Computed values

PBEsol on r2SCAN geometries run on tungsten mononitride (Pm-3m, no. 221), Rh_{i} defect (remark: not checked against measurements) finished: Rh defect formation energy (reference: elemental bulk Rh) = 2.38 eV
harmonic transition-state theory on RPBE//rev-vdW-DF2 run on HCOOH* → HCOO* + H* on Ru(10-15) with 2.4 Me-amd per nm², 1.69 nm² cell, Me-amd: N,N'-dimethylacetamidinate (remark: the reactant is unbound in this method, so this means little) finished: log10(kf/s⁻¹) at 200 °C = 11.7, log10(kf/s⁻¹) at 300 °C = 11.9, log10(kf/s⁻¹) at 400 °C = 12.2
DFT-r2SCAN run on α-aluminium oxide, Zr_{Al}-Mg_{Al}, defect charge of 0 (remark: such values missed their lab check) finished: initial-state O 1s BE shift vs. pristine bulk (one atom at 1.4 Å from the defect center, lower-valued of 2 distinct environments there) = -0.11 eV, initial-state O 1s core-level binding energy shift relative to the pristine crystal for an atom 1.4 Å from the defect center (higher value of 2 inequivalent site types at that distance) = 0.17 eV, O 1s EB(defective) − EB(pristine) in the initial-state picture for an atom 2.3 Å from the defect centre = -0.34 eV, O 1s EB(defective) − EB(pristine) in the initial-state picture for an atom 2.4 Å from the defect centre = 0.26 eV, O 1s EB(defective) − EB(pristine) in the initial-state picture for an atom 2.5 Å from the defect centre = -0.61 eV, O 1s EB(defective) − EB(pristine) in the initial-state picture for an atom 2.7 Å from the defect centre = 0.53 eV
ωB97X-D3(BJ) run on gas-phase protolysis TiCpCl3 + HBr → TiCpBrCl2 + HCl finished: length of the first reactant's titanium–chlorine bond undergoing reaction = 2.21 Å, Mayer bond order of the first reactant's reacting titanium–chlorine bond = 1.14, Ti Hirshfeld charge (first reactant) = 0.35 e, r(H-Br) for the reacting bond of reactant 2 = 1.42 Å, Mayer bond order (MBO) of the reactive H–Br bond in the second reactant = 0.99
DFT-r2SCAN run on W substituting for Al at the coincidence interface of Al3Sc(111) with N-terminated wurtzite AlN(000-1), one solute atom per 1.16 nm², matched at 4:13 surface cells, rotated by 13.9°, AlN strained by 3.2% and 3.2% (remark: not checked against measurements; an idealized interface, with no sites tried inside the AlN; the conductor would break within itself first; the fracture surfaces are metastable) finished: E_seg,FS (substitutional site in bulk Al3Sc, solute on the Al3Sc fracture surface, negative if favourable) = -0.32 eV
optB88-vdW//rev-vdW-DF2 run on CH2CF2 on the (100) surface of rhodium (remark: the same calculation in rev-vdW-DF2 missed its lab check on binding energies) finished: free energy of adsorption with harmonic vibrational contributions at 200 °C and 10 Pa = -0.17 eV, free energy of adsorption with harmonic vibrational contributions at 300 °C and 10 Pa = 0.08 eV, free energy of adsorption with harmonic vibrational contributions at 400 °C and 10 Pa = 0.33 eV
r2SCAN-D4//ωB97X-D3(BJ) run on gas-phase dissociative ionization e⁻ + CoCp(py) → Co(py) + Cp⁺ + 2 e⁻, py: pyridine (remark: not checked against measurements) finished: thermodynamic threshold energy at 0 K = 11.98 eV
r2SCAN+rVV10 run on a-HfO2 (6.7 F/nm²), surface Hf atom (bonded to 7 O, and to F of the adsorbate; 4.5 Å below the adsorbate-free surface's top heavy atom) beside reacted ClF3 (split into ClF2 (on Hf) and F (on Hf)), 0.84 nm⁻² coverage (remark: one small patch, and a learned potential made the glass; the surface is metastable, as it has a lower form; other products may be lower) finished: minimum Hf–O bond length = 2.02 Å, maximum Hf–O bond length = 2.41 Å, substrate–adsorbate bond distance d(Hf–F) = 2.20 Å
ωB97X-D3(BJ) run on In(CH3)2F + HF → In(CH3)F2 + CH4 TS (protolysis, gas phase), on the singlet surface finished: absolute frequency of the imaginary mode = 1062 cm-1, total Hirshfeld charge of the reactant 1 fragment = 0.15 e
DFT-HSE06 run on (100)-oriented orthorhombic Hf0.5Zr0.5O2 on amorphous SiO2, Zr atom (bonded to 2 F at 2.04 to 2.15 Å and 5 O at 2.04 to 2.16 Å; bonded to the added F; 1.6 Å into the orthorhombic Hf0.5Zr0.5O2 from the interface) at an O vacancy with added 2 F (charge 0; 0.7 Å into the orthorhombic Hf0.5Zr0.5O2 from the interface) in a stack (remark: one small model of the interface; the alloy is an ordered stand-in) finished: ground-state IAO charge of Zr = 1.63 e
LAK on r2SCAN geometries run on amorphous In-Zn-O with In:Zn = 2:1, Zn atom (neighbours O at 1.92, 1.93, 1.93 and 2.25 Å; nearest metal In at 3.23 Å; 2.86 Å from the defect) at interstitial H (charge +1; as a hydroxyl; nearest metals In at 2.5 Å, In at 2.6 Å, Zn at 2.7 Å, In at 2.8 Å and Zn at 2.9 Å) (remark: such values missed their lab check; a learned potential made the glass) finished: ⁶⁷Zn quadrupolar coupling constant C_Q = 36.5 MHz, quadrupole asymmetry parameter η = 0.32
ωB97M-V/SMD//B3LYP-D4 with no outer waters run on [WO3(C6H5O)(OH)]2- (solvent: water), distorted trigonal bipyramidal, singlet, ligand bound by 1 phenolic O; ligand, in any protonation state: phenolate finished: intrinsic atomic orbital partial charge on tungsten = 2.02 e, intrinsic atomic orbital charge on the phenolate ligand = -0.72 e, mean intrinsic atomic orbital (IAO) charge per oxo group = -0.91 e, IAO partial charge of the OH ligand = -0.55 e, intrinsic atomic orbital (IAO) charge of the most positive hydrogen = 0.382 e